DFT results

BaTiO3 (C222_1), N_O center, Wyckoff site 8c, atomic coordinates 0.25, 0.08, 0.08 by r2SCAN with HSE06 band edges (remark: further charges may be stable) => unpaired-electron count n_unp at a net charge of +3 2, unpaired-electron count n_unp at a net charge of +2 1, unpaired-electron count n_unp at a net charge of -1 0.00
SrP3 (C2/m), S_P center, Wyckoff 8j, x = 0.15, y = 0.25, z = 0.99 by r2SCAN with HSE06 band edges => unpaired-electron count n_unp at a net charge of +1 0.00, unpaired-electron count n_unp at a net charge of 0 1, unpaired-electron count n_unp at a net charge of -1 0.00